According to DFT-PBEsol, Al_5 on clean Ti-terminated TiN(111) (most stable structure located, not reacted with the substrate) (remark: the same calculation in r2SCAN+rVV10 missed its lab check; includes a change of the slab's own moment; a larger cell may hold a lower, longer shape; the slab's magnetism may be an artefact) has an E_b = [n E_adatom/slab − E_cluster/slab − (n − 1) E_slab]/n of 0.57 eV, an E/atom above the bulk metal of -0.62 eV, an energy released per atom on forming the adsorbed cluster from free gas-phase atoms (positive if exothermic) of 4.43 eV and a fragmentation energy into adsorbed clusters of 3 and 2 atoms of 1.13 eV. At the HSE06 ΔSCF level, an O atom (bonded to 1 Si at 1.64 Å and 1 Hf at 1.96 Å with an angle of 128°; 2.0 Å into the amorphous SiO2 from the SiO2/HfO2 interface nearest the channel's upper face) in a stack of HfO2/SiO2 on Si0.75Ge0.25(001) strained to Si (remark: atoms' shifts narrowly missed their lab check; one small model of the interface; the alloy is an ordered stand-in) shows an O 1s core-level shift relative to the mean binding energy inside the amorphous SiO2 on the channel's top face of -0.65 eV. According to PBEsol ΔSCF on r2SCAN+rVV10 geometries, a surface N atom (bonded to 4 Al; 0.1 Å below the adsorbate-free surface's top heavy atom) beside reacted SF6 (split into F3S (on N) and 3 × F (on Al)) on clean AlN(10-10) (surface coverage 1.08 nm⁻²) (remark: its lab check passed, but had no case like this; other products may be lower) has a N 1s core-level binding energy (CLBE, from the surface's pre-adsorption vacuum level, aligned to one measured peak) of 401.16 eV and a binding energy offset of the nitrogen 1s photoemission peak from the substrate's own peak of -0.20 eV. At the ωB97X-D3(BJ) level, the reactant complex of the gas-phase oxidative addition Rh(acac) + SiH2Cl2 → Rh(SiH2Cl)(acac)Cl (triplet; acac: acetylacetonate) (remark: a ground state's spin is unsure) shows a ΔS(298 K, 1 bar) relative to separated reactants of -164.0 J/(mol K). According to LAK with a full core hole on r2SCAN geometries, an O atom (neighbours Ga at 1.92 Å (which has 4 O), Ga at 1.94 Å (4 O), Zn at 1.99 Å (5 O), In at 2.28 Å (6 O); 2.47 Å from the defect) at an O vacancy (charge +2; the missing O was bonded to 2 In and 1 Ga; nearest metals Ga at 2.4 Å, In at 2.5 Å, In at 2.5 Å, Ga at 3.0 Å and Zn at 3.1 Å) in amorphous InGaZnO4 (1 eV broadening, energy scale calibrated to ZnO's measured peak) (remark: such values missed their lab check; a learned potential made the glass) has an oxygen K-edge XAS onset (0.25 Mb cross-section threshold) of 532.54 eV, a normalized first moment of the O K-edge XAS spectrum over 528–548 eV of 538.88 eV, an O K-edge NEXAFS peak position (1st of 3) of 534.9 eV, an O K-edge photoabsorption peak location (no. 2 of 3) of 539.0 eV and an O K-edge absorption peak energy (3rd of 3 peaks) of 546.7 eV. According to RPBE//r2SCAN+rVV10, the etch step (*Ge)GeF3 + HF(g) → *GeH + GeF4(g) (HF breaking the last Ge-Ge back bond; once the site has reacted with 2 HF) on hydrogen-terminated germanium (111) with one Ge-H bond per top-layer atom (simulation box with 1.25 nm² in-plane area) (remark: r2SCAN+rVV10 missed its lab check on barriers; a barrierless path may exist; other bonds change too) has an E_a (from the adsorbed state) of 2.23 eV and a transition-state energy minus the sum of the isolated reactant energies of 2.10 eV. According to ωB97X-D3(BJ), gaseous RhCp(CO)(SMe2) (name: carbonyl(cyclopentadienyl)(dimethyl sulfide)rhodium) has a min. Rh-C distance (centre to ligand) of 1.826 Å, a largest Rh–C separation between centre and ligand of 2.293 Å, a distance between the rhodium and sulfur atoms of 2.273 Å, a C–Rh–Cp bond angle of 139 deg, a bond angle ∠(C–Rh–S) of 92 deg and an angle at Rh between the Cp ring center and S of 129 deg. According to ωB97M-V//ωB97X-D3(BJ), the gas-phase dissociative ionization e⁻ + Si(nPr)F3 → SiF3⁺ + nPr + 2 e⁻ (remark: not checked against measurements) has a minimum energy thermochemically required for the reaction at 0 K of 13.27 eV. According to r2SCAN-D4//PBE0-D3(BJ), the gas-phase reaction Sr(NEt2)2 → SrH(NEt2) + EtN=CHMe (remark: not checked against measurements) has a reaction enthalpy ΔH_r at T = 298 K of 161.0 kJ mol⁻¹. At the r2SCAN+rVV10 level, one H2 molecule in vitreous Al3O3N (lowest-energy interstitial site of one cell, centre 2.21 Å from the nearest pristine host atom, shortest contact with the host H···Al 2.21 Å, static configuration) (remark: a learned potential made the glass; for the intact gas, which may also react with the glass) shows a net charge of the molecule from Bader analysis of -0.03 e, a length of the intramolecular bond (r_intra) of 0.747 Å, a largest single-atom displacement of the glass network of 0.22 Å and a strain energy of the glass network of 0.08 eV. According to HISS, interstitial H in the Si4O5N2/Si(001) interface region (1.9 Å deep in the amorphous Si4O5N2 measured from interface #2, number of bonds: 1 to N for charge +1 e, 1 to Si for charge -1 e) (remark: one site in one model; its depth differs with its charge; the same calculation in HSE06 missed its lab check) has an effective correlation energy U (negative for negative-U behavior), charge state 0 of -0.48 eV. According to DFT-r2SCAN, an O atom (bonded to 2 In and 2 Zn; 2.22 Å from the defect) at interstitial H (charge -1; as a hydroxyl; nearest metals Zn at 2.4 Å, Zn at 2.4 Å, In at 2.6 Å, In at 2.7 Å and In at 2.9 Å) in amorphous InGaZnO_x (In/Ga/Zn molar ratio 3/1/2) (remark: such values missed their lab check; a learned potential made the glass; the structure isn't a minimum in HSE06; it may ionize in a larger cell; metals trap two of the electrons, and in HSE06 such forms are almost never as stable as charge +1; includes a lasting rearrangement of the glass) has a ¹⁷O quadrupole coupling C_Q (eQV_zz/h) of -1.65 MHz and a quadrupole asymmetry parameter η of 0.46. According to PBE0-D3(BJ)/SMD//B3LYP-D4 with no outer waters, the aqueous conversion of [TiF(H2O)5]³⁺ (octahedral, singlet) to [TiF(H2O)7]³⁺ (dodecahedral, singlet) (reaction balanced with liquid water) (remark: not checked against measurements) has a standard free energy change ΔG° at 25 °C of 31.2 kJ mol⁻¹. At the DFT-PBEsol level, an uncharged 180° domain wall in an SnS-type monolayer of SnTe (at +4% strain along the armchair axis with the other axis held, started on a row with an upper metal, two walls per 10 cells) (remark: not checked against measurements; the walls overlap; the wall may be at a saddle, and functionals differ widely) shows a wall line energy γ_DW (negative values indicate a preference for stripes) of 9.51 meV/Å and a maximum polar displacement within a domain as a fraction of the single-domain value of 0.23. At the rev-vdW-DF2 level, AlBrI2 adsorbed on Al-terminated Al3Ti(110) shows an adsorption-induced change in zero-point energy of 0 eV, an adsorbate net charge from Bader charge analysis of -1.21 e, a change in work function due to adsorption of one adsorbate per 1.4 nm² of 0.35 eV and a highest harmonic wavenumber of the adsorbate of 267 cm⁻¹. According to r2SCAN+rVV10, CO adsorbed on α-cristobalite SiO2(101) with 4.9 Si-CH3 per nm² (coverage 0.61 per nm², intact) (remark: at best metastable, as a reacted form is lower in r2SCAN+rVV10) has a Q_Bader(adsorbate), net of 0.00 e and a vacuum energy level shift on adsorption of 0.01 eV.